crystal	space group	system	method	remark	result	measured
monoclinic Ba$_{3}$Sr$_{3}$Au$_{4}$Zn$_{4}$As$_{8}$	C2/m, monoclinic	-	N12	-	calculated band gap 0.0 eV	-
orthorhombic InSb$_{3}$S$_{6}$	Cmc2$_{1}$, orthorhombic	nanosheet, 1-layer	LDA	-	electron affinity 4.4 eV	-
monoclinic BiSb$_{5}$SeTe$_{8}$	Cm, monoclinic	nanosheet, 1-layer	r2SCAN+D3(BJ)	doubtful	electron affinity 4.2 eV	-
monoclinic Ti$_{4}$NbAl$_{5}$	Cm, monoclinic	V$_{Ti}^{0}$ (next to 9 Al and 3 Ti), simulation box of 30 atoms	HSE	-	density of states within about 0.4 eV of the Fermi level 0.560 states/eV per atom	-
orthorhombic AgMnZrS$_{4}$	Imma, orthorhombic	-	MACE-MPA-0 (machine-learned potential)	not the ground state	elastic Debye temperature 239.7 K	-
cubic Au$_{12}$Ge	Im-3, cubic	(001) surface plane, 11.5 Å slab	GGA-PBEsol	-	work function 5.1 eV	-
monoclinic Pd$_{4}$Ni$_{4}$Sn$_{3}$Ge	Cm, monoclinic	-	r²SCAN	-	mean distance from Sn to its 9 nearest neighbours 2.647 Å; mean distance from Ge to its 9 nearest neighbours 2.558 Å	-
orthorhombic Sr$_{4}$AuZn$_{3}$	Pmm2, orthorhombic	V$_{Zn}^{0}$ (site 3 of 3), simulation box of 32 atoms	r²SCAN	-	density of states within about 0.4 eV of the Fermi level 0.760 states/eV per atom	-
rhombohedral Ga$_{5}$N$_{3}$P$_{2}$	R3m, rhombohedral	Mg$_{Ga}$ (site 3 of 5), 1-in-15 replacement	HSE	-	density of states within about 0.4 eV of the Fermi level 0.066 states/eV per atom	-
monoclinic ordered MoS$_{0.6}$Se$_{1.4}$	Cm, monoclinic	Te$_{S}$ (site 2 of 3), 16.7% Te doping	PBE0	-	calculated widest gap near the Fermi level 2.107 eV; calculated gap between filled and empty levels 2.107 eV	-
TiAl3-type Pd$_{3}$In	-	Pb$_{Pd}$ (site 2 of 2), 1-in-24 replacement	PET-OMat-S (machine-learned potential)	-	substitution energy 1.1 eV	-
monoclinic Hf$_{2}$TiS$_{4}$Se$_{2}$	C2/m, monoclinic	-	optPBE-vdW	doubtful: the gap is so narrow that the bands may be inverted	mean electron mass 0.47 electron masses	-
tetragonal Y$_{2}$CoAl$_{4}$Ge$_{2}$	I4/mmm, tetragonal	-	r²SCAN	-	density of states within about 0.2 eV of the Fermi level 0.223 states/eV per atom	-
Ga3Al2AsNP3	C2221	-	GGA-PBEsol	-	energy of formation -0.5 eV per atom	-
rhombohedral InGa$_{6}$P$_{7}$	R3m, rhombohedral	V$_{Ga}^{0}$ (site 6 of 6), simulation box of 42 atoms	r2SCAN+D4	doubtful: the moment doesn't fit the electron count, so bands are partly filled on this k-mesh	net spin moment of the cell 2.111 μB; largest spin moment on one atom 0.311 μB	-
Sn2PtS4Se2	Cm	-	PBE0	-	calculated band gap 2.6 eV	-
tetragonal TiAu$_{2}$Ga	P4/mmm, tetragonal	Ga$_{Au}^{0}$, simulation box of 32 atoms	PBEsol+DMFT	-	largest lasting moment of a d shell in the paramagnet 0.509 μB; largest instantaneous moment of a d shell 1.696 μB	-
Li6BiSb	C2/m	-	vdW-DF2	doubtful: it includes the strain energy of another functional's geometry	energy of formation -0.6 eV per atom	-
tetragonal BaCuAs	I4$_{1}$md, tetragonal	(110) surface plane, 4.7 Å slab	HISS	-	ionization potential 3.3 eV	-
InAl3As3Sb	R3m	(11-20) surface, 6.3 Å film	HSE	-	ionization potential 5.5 eV	-
monoclinic NaO$_{2}$Cl	C2/c, monoclinic	(100) surface plane, 11.6 Å slab	TASK	-	electron affinity 1.3 eV	-
Li3BrI2	Imm2	(010) surface, 13.1 Å film	r2SCAN+rVV10	-	surface energy 0.2 J/m²	-
cubic ordered MgTe$_{0.75}$Se$_{0.25}$	Pm-3m, cubic	-	GGA-PBEsol	-	volume 24 Å³ per atom	-
trigonal TiMoSe$_{3}$Te	P3m1, trigonal	Te$_{Ti}^{0}$, simulation box of 24 atoms	r2SCAN+D3(BJ)	-	mean outward shift of the defect site's first shell of neighbours 0.172 Å; largest shift of a host atom 0.204 Å	-
triclinic MgAu$_{8}$Ga$_{2}$	P-1, triclinic	Ga$_{Au}^{0}$ (site 4 of 4), supercell size: 33 atoms, reference: pure elements	GGA-PBEsol	-	defect formation energy 0.1 eV	-
TiV3O6	R3	-	r²SCAN	-	energy of formation -2.8 eV per atom	-
CaLa3Pt2	Pmc21	neutral Ca-on-Pt antisite (next to 2 Ca and 5 La), 24-atom cell, from the pure elements	GGA-PBEsol	-	defect formation energy 4.0 eV	-
hexagonal Co	P6/mmm, hexagonal	(10-11) surface plane, 9.8 Å slab	HSE	doubtful: it includes the strain energy of another functional's geometry	surface energy 0.5 J/m²	Co (phase not stated): mean surface energy = 1.95 J/m² (at melting point)
cubic TiNiCo$_{6}$	Fm-3m, cubic	-	SCAN	doubtful	density of states within about 0.4 eV of the Fermi level 0.655 states/eV per atom; spin polarisation near the Fermi level -67.38 %; largest spin moment on one atom 1.615 μB	-
HfZrCTe	P63mc	-	r²SCAN	-	lattice constant a 3.540 Å; lattice constant c 13.19 Å	-
monoclinic Zr$_{2}$Pt$_{2}$Ga	C2/c, monoclinic	-	MS-PBEl	-	density of states within about 0.2 eV of the Fermi level 0.774 states/eV per atom	-
LiCo2O4	Fd-3m	-	BEEF-vdW	-	density of states within about 0.4 eV of the Fermi level 0.764 states/eV per atom; spin polarisation near the Fermi level -57.38 %; largest spin moment on one atom 0.406 μB	-